When carbon at an interstitial site in AlN (q = +4) is calculated with r2SCAN (remark: such values missed their lab check), the initial-state chemical shift of the N 1s binding energy with respect to the defect-free host, averaged over 3 atoms located 1.4 Å from the center of the defect is 4.26 eV, the initial-state chemical shift of the N 1s binding energy with respect to the defect-free host, averaged over 3 atoms located 3.0 Å from the center of the defect is 1.68 eV and the initial-state chemical shift of the N 1s binding energy with respect to the defect-free host, averaged over 3 atoms located 3.2 Å from the center of the defect is 1.96 eV.
We ran r2SCAN on carbon incorporated on the silicon sublattice adjacent to a vacancy on the nitrogen sublattice in β-Si$_{3}$N$_{4}$ (q = -1, 3-fold coordinated N site, host N–Si bond lengths 1.73–1.74 Å) (remark: such values missed their lab check) and found that its defect-induced change in the 1s binding energy of one nitrogen atom 2.0 Å from the center of the defect (initial-state model, relative to the perfect crystal) is -0.27 eV, its initial-state N 1s BE shift vs. pristine bulk (one atom at 2.1 Å from the defect center, lower-valued of 2 distinct environments there) is -0.44 eV, its initial-state chemical shift of the nitrogen 1s binding energy, referenced to the perfect lattice, for the atom with the higher value of 2 distinct kinds lying 2.1 Å from the centre of the defect is -0.31 eV, its defect-induced change in the 1s binding energy of one nitrogen atom 2.8 Å from the center of the defect (initial-state model, relative to the perfect crystal) is -0.32 eV, its initial-state chemical shift of the N 1s binding energy with respect to the defect-free host, averaged over 2 atoms located 2.9 Å from the center of the defect is -0.36 eV and its defect-induced change in the 1s binding energy of one nitrogen atom 3.3 Å from the center of the defect (initial-state model, relative to the perfect crystal) is -0.40 eV.
When fluorine incorporated on the nitrogen sublattice adjacent to fluorine at an interstitial site in GaN (q = +1) is calculated with r2SCAN (remark: such values missed their lab check), the initial-state N 1s BE shift vs. pristine bulk (one atom at 3.3 Å from the defect center, highest-valued of 3 distinct environments there) is 0.65 eV and the defect-induced change in the 1s binding energy of one nitrogen atom 3.4 Å from the center of the defect (initial-state model, relative to the perfect crystal) is 0.23 eV.
We ran r2SCAN on F on O's site next to a vacancy of O in Si2N2O [Cmc21] (charge +1) (remark: such values missed their lab check) and found that its initial-state chemical shift of the N 1s binding energy with respect to the defect-free host, averaged over 2 atoms located 2.5 Å from the center of the defect is 0.76 eV, its initial-state chemical shift of the N 1s binding energy with respect to the defect-free host, averaged over 2 atoms located 2.9 Å from the center of the defect is 0.97 eV, its initial-state chemical shift of the N 1s binding energy with respect to the defect-free host, averaged over 2 atoms located 3.1 Å from the center of the defect is 1.00 eV, its initial-state chemical shift of the N 1s binding energy with respect to the defect-free host, averaged over 2 atoms located 4.0 Å from the center of the defect is 0.54 eV, its initial-state chemical shift of the N 1s binding energy with respect to the defect-free host, averaged over 2 atoms located 4.2 Å from the center of the defect is 0.53 eV and its initial-state chemical shift of the N 1s binding energy with respect to the defect-free host, averaged over 2 atoms located 4.3 Å from the center of the defect is 0.96 eV.